| crystal | method | remark | result |
|---|---|---|---|
| Te0.39Se0.37Sb0.24 glass | r2SCAN+rVV10 | a learned potential made the glass; this method failed its lab check; its conductivities tend to be low | κ_AF at 100 K 0.143 W/(m·K); κ_AF at 150 K 0.150 W/(m·K); κ_AF at 200 K 0.153 W/(m·K); κ_AF at 250 K 0.154 W/(m·K); κ_AF at 400 K 0.155 W/(m·K); κ_AF at 500 K 0.156 W/(m·K) |
| amorphous C75B25 at 3.028 g/cm³ | r2SCAN+rVV10 | a learned potential made the glass; the glass is under strong stress; this method failed its lab check; its conductivities tend to be low | κ_AF at 100 K 0.452 W/(m·K); κ_AF at 150 K 0.891 W/(m·K); κ_AF at 200 K 1.35 W/(m·K); κ_AF at 250 K 1.77 W/(m·K); κ_AF at 400 K 2.66 W/(m·K); κ_AF at 500 K 3.01 W/(m·K) |
| amorphous Al47Si35Ba18 oxide | r2SCAN+rVV10 | a learned potential made the glass; this method failed its lab check; its conductivities tend to be low | κ_AF at 600 K 0.920 W/(m·K) |
| As0.29Ge0.28Te0.23Se0.2 glass | r2SCAN+rVV10 | a learned potential made the glass; this method failed its lab check; its conductivities tend to be low | κ_AF at 600 K 0.151 W/(m·K) |
| amorphous Al66Si34 oxide | r2SCAN+rVV10 | a learned potential made the glass; this method failed its lab check; its conductivities tend to be low | κ_AF at 100 K 0.495 W/(m·K); κ_AF at 150 K 0.754 W/(m·K); κ_AF at 200 K 0.948 W/(m·K); κ_AF at 250 K 1.09 W/(m·K); κ_AF at 400 K 1.34 W/(m·K); κ_AF at 500 K 1.42 W/(m·K) |
| amorphous Si60Bi25Hf15 oxide | r2SCAN+rVV10 | a learned potential made the glass; this method failed its lab check; its conductivities tend to be low | κ_AF at 600 K 0.632 W/(m·K) |
| Nb0.44Ti0.38W0.11Si0.07O2.33 glass | r2SCAN+rVV10 | a learned potential made the glass; this method failed its lab check; its conductivities tend to be low | κ_AF at 100 K 0.388 W/(m·K); κ_AF at 150 K 0.533 W/(m·K); κ_AF at 200 K 0.637 W/(m·K); κ_AF at 250 K 0.713 W/(m·K); κ_AF at 400 K 0.844 W/(m·K); κ_AF at 500 K 0.888 W/(m·K) |
| hafnium lanthanum zirconium oxynitride glass (Hf0.51La0.37Zr0.12O0.797N0.679) | r2SCAN+rVV10 | a learned potential made the glass; this method failed its lab check; its conductivities tend to be low | κ_AF at 600 K 0.848 W/(m·K) |
| Ti0.58Nb0.23Bi0.14Si0.05O2.04 glass | r2SCAN+rVV10 | a learned potential made the glass; this method failed its lab check; its conductivities tend to be low | κ_AF at 100 K 0.429 W/(m·K); κ_AF at 150 K 0.618 W/(m·K); κ_AF at 200 K 0.757 W/(m·K); κ_AF at 250 K 0.857 W/(m·K); κ_AF at 400 K 1.02 W/(m·K); κ_AF at 500 K 1.08 W/(m·K) |
| Si0.54Na0.3B0.16O1.47 glass | r2SCAN+rVV10 | a learned potential made the glass; this method failed its lab check; its conductivities tend to be low | κ_AF at 600 K 0.825 W/(m·K) |
| silicon zirconium oxynitride glass (Si0.75Zr0.25O0.687N0.875) | r2SCAN+rVV10 | a learned potential made the glass; this method failed its lab check; its conductivities tend to be low | κ_AF at 100 K 0.391 W/(m·K); κ_AF at 150 K 0.581 W/(m·K); κ_AF at 200 K 0.726 W/(m·K); κ_AF at 250 K 0.836 W/(m·K); κ_AF at 400 K 1.03 W/(m·K); κ_AF at 500 K 1.11 W/(m·K) |
| amorphous Ge48Se32Te20 | r2SCAN+rVV10 | a learned potential made the glass; this method failed its lab check; its conductivities tend to be low | κ_AF at 600 K 0.186 W/(m·K) |
| Si0.73Ca0.27O1.73 glass | r2SCAN+rVV10 | a learned potential made the glass; this method failed its lab check; its conductivities tend to be low | κ_AF at 600 K 1.00 W/(m·K) |
| amorphous Sb59S29Te12 | r2SCAN+rVV10 | a learned potential made the glass; this method failed its lab check; its conductivities tend to be low | κ_AF at 600 K 0.163 W/(m·K) |
| amorphous Si67La19Al14 oxide | r2SCAN+rVV10 | a learned potential made the glass; this method failed its lab check; its conductivities tend to be low | κ_AF at 600 K 0.890 W/(m·K) |
| SiCNH glass (atomic ratio Si:C:N:H = 29:32:26:13, 2.337 g/cc) | r2SCAN+rVV10 | a learned potential made the glass; this method failed its lab check; its conductivities tend to be low | κ_AF at 600 K 1.25 W/(m·K) |
| Al0.76B0.18Si0.06Ox glass | r2SCAN+rVV10 | a learned potential made the glass; this method failed its lab check; its conductivities tend to be low | κ_AF at 100 K 0.508 W/(m·K); κ_AF at 150 K 0.797 W/(m·K); κ_AF at 200 K 1.02 W/(m·K); κ_AF at 250 K 1.19 W/(m·K); κ_AF at 400 K 1.47 W/(m·K); κ_AF at 500 K 1.56 W/(m·K) |
| Ta0.76Bi0.24Ox glass | r2SCAN+rVV10 | a learned potential made the glass; this method failed its lab check; its conductivities tend to be low | κ_AF at 600 K 0.705 W/(m·K) |
| amorphous C50H50 at 1.605 g/cm³ | r2SCAN+rVV10 | a learned potential made the glass; this method failed its lab check; its conductivities tend to be low | κ_AF at 100 K 0.340 W/(m·K); κ_AF at 150 K 0.491 W/(m·K); κ_AF at 200 K 0.608 W/(m·K); κ_AF at 250 K 0.702 W/(m·K); κ_AF at 400 K 0.894 W/(m·K); κ_AF at 500 K 0.975 W/(m·K) |
| Te0.56Se0.27Si0.17 glass | r2SCAN+rVV10 | a learned potential made the glass; this method failed its lab check; its conductivities tend to be low | κ_AF at 100 K 0.112 W/(m·K); κ_AF at 150 K 0.116 W/(m·K); κ_AF at 200 K 0.118 W/(m·K); κ_AF at 250 K 0.119 W/(m·K); κ_AF at 400 K 0.121 W/(m·K); κ_AF at 500 K 0.121 W/(m·K) |
| C0.66B0.34 glass (2.006 g/cc) | r2SCAN+rVV10 | a learned potential made the glass; this method failed its lab check; its conductivities tend to be low | κ_AF at 100 K 0.442 W/(m·K); κ_AF at 150 K 0.787 W/(m·K); κ_AF at 200 K 1.12 W/(m·K); κ_AF at 250 K 1.41 W/(m·K); κ_AF at 400 K 1.99 W/(m·K); κ_AF at 500 K 2.21 W/(m·K) |
| zinc tin indium oxide glass (Sn/(Zn+Sn+In) = 0.3, In/(Zn+Sn+In) = 0.15) | r2SCAN+rVV10 | a learned potential made the glass; this method failed its lab check; its conductivities tend to be low | κ_AF at 600 K 0.871 W/(m·K) |
| Te0.5Se0.25Ge0.2S0.05 glass | r2SCAN+rVV10 | a learned potential made the glass; this method failed its lab check; its conductivities tend to be low | κ_AF at 600 K 0.124 W/(m·K) |
| amorphous La50Sr50 oxide | r2SCAN+rVV10 | a learned potential made the glass; this method failed its lab check; its conductivities tend to be low | κ_AF at 100 K 0.435 W/(m·K); κ_AF at 150 K 0.545 W/(m·K); κ_AF at 200 K 0.609 W/(m·K); κ_AF at 250 K 0.647 W/(m·K); κ_AF at 400 K 0.699 W/(m·K); κ_AF at 500 K 0.713 W/(m·K) |
| amorphous As40Te33Se27 | r2SCAN+rVV10 | a learned potential made the glass; this method failed its lab check; its conductivities tend to be low | κ_AF at 100 K 0.125 W/(m·K); κ_AF at 150 K 0.130 W/(m·K); κ_AF at 200 K 0.133 W/(m·K); κ_AF at 250 K 0.134 W/(m·K); κ_AF at 400 K 0.135 W/(m·K); κ_AF at 500 K 0.135 W/(m·K) |
| amorphous Ta56Nb44 oxide | r2SCAN+rVV10 | a learned potential made the glass; this method failed its lab check; its conductivities tend to be low | κ_AF at 600 K 0.804 W/(m·K) |
| ZrTiOx glass (Zr:Ti = 67:33) | r2SCAN+rVV10 | a learned potential made the glass; this method failed its lab check; its conductivities tend to be low | κ_AF at 600 K 1.27 W/(m·K) |
| Hf0.47Ti0.29Lu0.24O1.88 glass | r2SCAN+rVV10 | a learned potential made the glass; this method failed its lab check; its conductivities tend to be low | κ_AF at 100 K 0.398 W/(m·K); κ_AF at 150 K 0.556 W/(m·K); κ_AF at 200 K 0.678 W/(m·K); κ_AF at 250 K 0.767 W/(m·K); κ_AF at 400 K 0.914 W/(m·K); κ_AF at 500 K 0.960 W/(m·K) |
| Hf0.77La0.18Si0.05Ox glass | r2SCAN+rVV10 | a learned potential made the glass; this method failed its lab check; its conductivities tend to be low | κ_AF at 100 K 0.413 W/(m·K); κ_AF at 150 K 0.561 W/(m·K); κ_AF at 200 K 0.671 W/(m·K); κ_AF at 250 K 0.750 W/(m·K); κ_AF at 400 K 0.875 W/(m·K); κ_AF at 500 K 0.913 W/(m·K) |
| amorphous Si94P6 oxide | r2SCAN+rVV10 | a learned potential made the glass; this method failed its lab check; its conductivities tend to be low | κ_AF at 600 K 1.09 W/(m·K) |
| Ta0.66Nb0.18Zr0.11La0.05O2.4 glass | r2SCAN+rVV10 | a learned potential made the glass; this method failed its lab check; its conductivities tend to be low | κ_AF at 100 K 0.366 W/(m·K); κ_AF at 150 K 0.497 W/(m·K); κ_AF at 200 K 0.593 W/(m·K); κ_AF at 250 K 0.664 W/(m·K); κ_AF at 400 K 0.786 W/(m·K); κ_AF at 500 K 0.826 W/(m·K) |
| S0.49Ge0.3Sb0.21 glass | r2SCAN+rVV10 | a learned potential made the glass; this method failed its lab check; its conductivities tend to be low | κ_AF at 100 K 0.163 W/(m·K); κ_AF at 150 K 0.179 W/(m·K); κ_AF at 200 K 0.187 W/(m·K); κ_AF at 250 K 0.191 W/(m·K); κ_AF at 400 K 0.196 W/(m·K); κ_AF at 500 K 0.198 W/(m·K) |